First-principles data

Formula  Space group  System  Method  Remark  Result
Sr2LuO3F  P4/nmm  -  HSE06  -  calculated smallest valence-to-conduction band gap at the same k-point 4.607 eV
CaMgPH  R-3m  -  PBEsol  -  calculated smallest valence-to-conduction band gap at the same k-point 2.202 eV
ordered AlP0.2Sb0.8  R3m  +1.5% biaxial strain in (0001), no Poisson relaxation  r2SCAN+rVV10  -  electron band mass 0.17 m₀
NiIrCu6  P4/mmm  +1% biaxial strain in the (001) plane  r²SCAN  -  D(E) averaged from about 0.2 eV below to about 0.2 eV above EF 0.662 states/eV per atom; energy difference ΔE with respect to the unstrained lattice 0.647 meV/atom; half-trace of the in-plane stress tensor (compression negative) 0.536 GPa
Mn3Co2PtNi2  Fmm2  +1.2% biaxial strain in the (001) plane  HSEsol  doubtful: the run may have ended in a false, metastable or unconverged electronic or spin state  net magnetic moment μ 0.0 μ_B/atom
Sn4SSe2Te  R3m  -  r²SCAN  doubtful: the gap is so narrow that the bands may be inverted  reciprocal of the direction-averaged inverse hole effective mass 0.302 m₀
ordered Hf0.2Ti0.8N  I4/mmm  uniaxial strain ε = +0.75% along [110]  HSE06  -  D(E) averaged from about 0.2 eV below to about 0.2 eV above EF 0.332 states/eV per atom; energy difference ΔE with respect to the unstrained lattice 1.035 meV/atom; stress along the uniaxial loading direction (positive for tension) 3.939 GPa
Cd2Ge3O8  C2/m  -  r²SCAN  -  calculated smallest valence-to-conduction band gap at the same k-point 2.432 eV
Mn4Ni3Al  Immm  -  PBEsol+DMFT  -  largest long-lived d-shell local moment in the paramagnetic state 1.623 μB; largest instantaneous d-electron local moment 2.527 μB; ratio of the quasiparticle effective mass to the band mass 2.550
ScSiO  R-3m  -  vdW-DF2  doubtful: the gap is so narrow that the bands may be inverted  electron band mass 0.85 m₀
Hf3TiBi2As2  P3m1  -  PBEsol  -  D(E) averaged from about 0.2 eV below to about 0.2 eV above EF 0.272 states/eV per atom; G_VRH 58.12 GPa; Young's modulus E in the Hill approximation 148.7 GPa; second-order elastic constant C11 158.5 GPa; second-order elastic constant C12 80.55 GPa; second-order elastic constant C13 90.39 GPa
Ti5In4Ge  P4/mmm  -  PBEsol  -  formation energy per atom -0.3 eV atom⁻¹
ordered Hf0.75Ti0.25P  P-6m2  P-6m2-ordered, unlike-pair fraction 0%  PBEsol+DMFT  -  calculated Eg 0.0 eV
TiTa2Mo  Fm-3m  -  r²SCAN  -  formation energy per atom 0.0 eV atom⁻¹
PbBeZn2Se4  P3m1  -  HSE06  -  formation energy per atom -0.7 eV atom⁻¹
TaMo2S5Te  P3m1  -  rev-vdW-DF2  -  theoretical density 6.328 g cm⁻³; ⟨dNN⟩ 2.471 angstrom; unit-cell parameter a 3.282 angstrom; c-axis lattice parameter 18.58 angstrom; Ta-site bond length averaged over the 6 nearest neighbours 2.466 angstrom
Ta4VCo5  P4/mmm  -  PBEsol  -  theoretical density 13.46 g cm⁻³; ⟨dNN⟩ 2.565 angstrom; unit-cell parameter a 2.777 angstrom; c-axis lattice parameter 17.11 angstrom; Ta-site bond length averaged over the 12 nearest neighbours 2.701 angstrom
BaRh3Sn2  P6/mmm  -2% equibiaxial strain in (11-20)  r²SCAN  doubtful  D(E) averaged from about 0.2 eV below to about 0.2 eV above EF 0.300 states/eV per atom; energy difference ΔE with respect to the unstrained lattice 13.01 meV/atom
Mg3Zn3S2Se4  P3m1  at 4 gigapascals  HSE06  -  electron band mass 0.19 m₀
C5FeO5  C2/c  -2% equibiaxial strain in (001)  rVV10  -  energy difference ΔE with respect to the unstrained lattice 0.755 meV/atom; half-trace of the in-plane stress tensor (compression negative) -0.427 GPa
LaInWO6  P312  -  GAM  -  formation energy per atom -2.1 eV atom⁻¹
LiNbFeSn  F-43m  -0.5% equibiaxial strain in (001)  HSE06  -  V/N 14 Å³ per atom
Ag2ZnS2  P21/c  -  PBEsol  -  compression modulus 76 GPa
Sc6SnGeS4  C2/m  uniaxial strain ε = -1% along [010]  r²SCAN  -  unit-cell parameter a 20.14 angstrom; unit-cell parameter b 3.693 angstrom; c-axis lattice parameter 6.595 angstrom; theoretical density 4.210 g cm⁻³; ⟨dNN⟩ 2.637 angstrom; min. Ge–1NN distance 2.705 angstrom